First-principles data

Compound  Symmetry  System  Method  Remark  Phonon frequency (below which 50% of the heat is carried) [THz]  Phonon mean free path (below which 50% of the heat is carried) [nm]
3C-SiC  F-43m  W on C's site, charge +4, W relaxed off the site, like an interstitial beside a vacancy, no free-carrier scattering, 1e20 defects/cm³, 300 K, relaxation-time approximation  r²SCAN + T-matrix and Boltzmann transport  this method missed its lab check on dopants that give free carriers; the defect's scattering is probably a little low; may not be converged in the phonon mesh  1.7  1300